MnNiP4 in P2/m, #10 | r2SCAN | reflectivity for light of wavelength 450 nm 46 % | reflectivity for light of wavelength 550 nm 51 % | reflectivity for light of wavelength 633 nm 52 % | reflectivity for light of wavelength 650 nm 52 %
NbRuPd in C2/m, #12 | r2SCAN | V/N 15.4 Å3/atom
Sr11Bi10 in I4/mmm, #139 | r2SCAN+rVV10 | orbital-resolved DOS at EF for Sr 4d (eV⁻¹ per Sr atom) 0.10 | orbital-resolved DOS at EF for Bi 6s (eV⁻¹ per Bi atom) 0.018 | orbital-resolved DOS at EF for Bi 6p (eV⁻¹ per Bi atom) 0.34
Sc2ZrRh5B2 in P4/mbm, #127 | r2SCAN | bare plasma frequency ωpl 3.59 eV | RMS Fermi velocity 5.96 ×10⁵ m/s | ρ0λ product 23.4 ×10⁻¹⁶ Ω m² | ωp,min 1.42 eV | max. plasma freq. 5.89 eV | resistivity scaling figure of merit ρλ for the best axis 8.92 ×10⁻¹⁶ Ω m²
TiNF in Pmmn, #59 | r2SCAN+SOC | spin-splitting energy ΔE (VB) 0.00 meV | valence-band spin-splitting coefficient α 0.00 eV Å | SOC-induced conduction-band spin splitting 0.00 meV | conduction band spin splitting parameter αc 0.00 eV Å
C6H4B2O4 in Pbca | r2SCAN+rVV10 | B-site Vzz 3.01 ×10²¹ V/m² | quadrupole asymmetry parameter for boron 0.73 | absolute value of eQV_zz/h at the boron nucleus 2.96 MHz | maximum boron nuclear quadrupole resonance (NQR) frequency 1.60 MHz
PuBrF2 in Cmcm, #63 | HSE06 | calculated bandgap energy 3.35 eV
Heusler ScPd2Al in Fm-3m, #225 | r2SCAN | perceptual lightness L* 69 | CIELAB a* 18 | b* 8 | C*ab 20
AgCu3Mn4O12 in Im-3, #204 | r2SCAN+U | bulk modulus B0 208 GPa
CaSn2S5 in P-1 | r2SCAN+rVV10 | Sn 5s orbital occupancy per atom 1.2 | barycentre of the filled part of the Sn 5s band referenced to the valence band edge Ev -8.24 eV | Sn 5p orbital occupancy per atom 2.0 | S 3p orbital occupancy per atom 4.8 | barycentre of the filled part of the S 3p band referenced to the valence band edge Ev -2.12 eV
BaHg2O2Cl2 in P4/mbm, #127 | r2SCAN | hydrostatic pressure coefficient of the energy gap -2.7 meV/GPa | calculated change in band gap per unit volumetric strain 0.13 eV | calculated hydrostatic deformation potential of the lowest direct gap (dE/d ln V) -0.24 eV | B 48.8 GPa
CaPt2Zn3 in P6/mmm | r2SCAN | bulk modulus B0 114 GPa
Ra2Cu2NpS5 in C2/m, #12 | r2SCAN shifted to the HSE06 gap | calculated absorption onset relative to the band gap 0.35 eV | optical absorption edge at 10 μm⁻¹ (direct transitions only) 2.06 eV | α_dir(589 nm) 10 per μm | ideal solar cell efficiency for a 0.5 μm thick absorber with direct absorption only 19.4 %
Y2Ni6B in Fm-3m, #225 | r2SCAN | unscreened Drude ħω_p 1.71 eV | lowest plasmon energy 15.23 eV | opaque-surface solar absorptance α_sol 43 % | luminous transmittance of a 10 nm thick film 20 % | average imaginary part of the interband relative permittivity (800–2500 nm) 43
C13H10BrN3O2 in P-1, #2 | r2SCAN+rVV10 | hole mass mh at 18° off the b-axis 4.0 m0 | hole band mass in a direction inclined at 3° to [100] 12 m0 | hole effective mass at 2° from the c* axis 27 m0
Rb4US5 in I4, #79 | r2SCAN+rVV10 | Rb-site Vzz 3.68 ×10²¹ V/m² | quadrupole asymmetry parameter for rubidium 0.78 | absolute value of eQV_zz/h at the rubidium nucleus 11.9 MHz | maximum rubidium nuclear quadrupole resonance (NQR) frequency 6.52 MHz | U-site Vzz 58.3 ×10²¹ V/m² | quadrupole asymmetry parameter for uranium 0.00
MnRuAs6 in C2/m, #12 | r2SCAN | average Mn Bader charge 0.86 e | average Ru Bader charge 0.02 e | average As Bader charge -0.15 e
Mg3RhSn in Cmcm, #63 | r2SCAN | unscreened Drude ħω_p 4.47 eV | lowest bare plasma energy over all polarisations 3.69 eV | lowest plasmon energy 13.55 eV | opaque-surface solar absorptance α_sol 41 % | luminous transmittance of a 10 nm thick film 22 % | hyperbolic bandwidth 0.00 eV
Rh4Pt3Cu in C2/m, #12 | r2SCAN | Cu-site Vzz 1.11 ×10²¹ V/m² | quadrupole asymmetry parameter for copper 0.44 | absolute value of eQV_zz/h at the copper nucleus 5.90 MHz | maximum copper nuclear quadrupole resonance (NQR) frequency 3.04 MHz
rutile MnF2 in P4_2/mnm, #136 | r2SCAN+U | me* in the ab plane 0.54 m0 | me* along c 0.51 m0
BaAg2SiO4 in I222, #23 | r2SCAN shifted to the HSE06 gap | calculated absorption onset relative to the band gap 1.48 eV | optical absorption edge at 10 μm⁻¹ (direct transitions only) 4.86 eV | α_dir(589 nm) 0.00 per μm | ideal solar cell efficiency for a 0.5 μm thick absorber with direct absorption only 0.9 %
YBiMg2O6 in R3, #146 | r2SCAN shifted to the HSE06 gap | optical absorption edge at 1 μm⁻¹ (direct transitions only) 3.51 eV | calculated absorption onset relative to the band gap 0.11 eV | optical absorption edge at 10 μm⁻¹ (direct transitions only) 3.83 eV | α_dir(589 nm) 0.00 per μm | ideal solar cell efficiency for a 0.5 μm thick absorber with direct absorption only 1.1 %
Sc4AuAl3 in P4/mmm, #123 | r2SCAN | ρλ along the worst axis 33.5 ×10⁻¹⁶ Ω m²
Rb2TeBr2Cl4 in I4/m, #87 | r2SCAN+rVV10 | bulk modulus B0 16 GPa